With r2SCAN, we obtain for Ca2V3O8 (No. 12) a Λ50 at room temperature (phonon BTE, r2SCAN) of 24.9 nm and a four-phonon (4ph) share of scattering among the phonons responsible for heat transport at room temperature from the Peierls–Boltzmann equation in r2SCAN of 4.5 %.

Calculations on Ba6In2O (No. 14) with r2SCAN yield a Λ50 at room temperature (phonon BTE, r2SCAN) of 2.3 nm and a four-phonon (4ph) share of scattering among the phonons responsible for heat transport at room temperature from the Peierls–Boltzmann equation in r2SCAN of 20.1 %.

With r2SCAN+rVV10, we obtain for ScGeTe4 (No. 36) a Λ50 at room temperature (phonon BTE, r2SCAN) of 18.3 nm and a four-phonon (4ph) share of scattering among the phonons responsible for heat transport at room temperature from the Peierls–Boltzmann equation in r2SCAN of 9.8 %.

Calculations on ZrSnO3 (No. 148) with r2SCAN+rVV10 yield a Λ50 at room temperature (phonon BTE, r2SCAN) of 120.5 nm, a lattice contribution to the thermal conductivity at room temperature (directional average, single isotope per element, r2SCAN + BTE) of 11.15 W m-1 K-1 and a four-phonon (4ph) share of scattering among the phonons responsible for heat transport at room temperature from the Peierls–Boltzmann equation in r2SCAN of 5.0 %.

Calculations on TlAs (F-43m) with r2SCAN yield a Λ50 at room temperature (phonon BTE, r2SCAN) of 306.5 nm and a four-phonon (4ph) share of scattering among the phonons responsible for heat transport at room temperature from the Peierls–Boltzmann equation in r2SCAN of 54.0 %.

Calculations on Pr4AgTe3 (No. 65) with r2SCAN+rVV10 yield a Λ50 at room temperature (phonon BTE, r2SCAN) of 32.8 nm and a four-phonon (4ph) share of scattering among the phonons responsible for heat transport at room temperature from the Peierls–Boltzmann equation in r2SCAN of 11.9 %.

With r2SCAN, we obtain for LiScVO4 (No. 74) a Λ50 at room temperature (phonon BTE, r2SCAN) of 14.5 nm and a four-phonon (4ph) share of scattering among the phonons responsible for heat transport at room temperature from the Peierls–Boltzmann equation in r2SCAN of 9.0 %.

With r2SCAN+rVV10, we obtain for HgTeO4 (P2/c) a Λ50 at room temperature (phonon BTE, r2SCAN) of 24.0 nm and a four-phonon (4ph) share of scattering among the phonons responsible for heat transport at room temperature from the Peierls–Boltzmann equation in r2SCAN of 12.0 %.